Crystal & Symmetry & Method & Result \\
\hline
orthorhombic YNiGa & Pnma, No. 62 & r²SCAN & electron–phonon coupling constant λ 0.51; partial λ of the lowest three phonon branches relative to λ$_{tot}$ 32 %; T$_{c}$ 0.92 K; superconducting critical temperature T$_{c}$ (anisotropic calculation) 0.97 K; critical temperature T$_{c}$ estimated with McMillan's equation 1.1 K; T$_{c}$^AD 1.1 K \\
tetragonal neodymium tetraboride (NdB$_{4}$) & P4/mbm, No. 127 & r²SCAN & percent change in lattice parameter a per 1% change in volume 0.33; Δc/c$_{0}$ in percent at a ΔV/V$_{0}$ of 1% 0.34 \\